Simulation summary

interstitial O near the interface of amorphous HfO2 on amorphous In3GaZn2O8, 2.8 Å into the amorphous HfO2 from interface 1, bonded to 3 Hf + 1 O at charge +2, bonded to 3 Hf at charge -2 by TASK (remark: one site in one model; a metastable level in HSE06; the glass itself may hold the carrier; includes a wider rearrangement of the stack; the defect moves or rebonds away from this site; the same calculation in HSE06 missed its lab check) => Et − Ev (-1/-2), a-In3GaZn2O8 0.06 eV
an O vacancy with added N near the interface of amorphous Al2O3 on amorphous In3GaZn2O8, 0.4 Å into the amorphous Al2O3 from interface 2 by HSE06 hybrid DFT (remark: one site in one model; one charge is only metastable; includes a wider rearrangement of the stack; this method missed its lab check) => Et − Ev (+2/+1), a-In3GaZn2O8 2.42 eV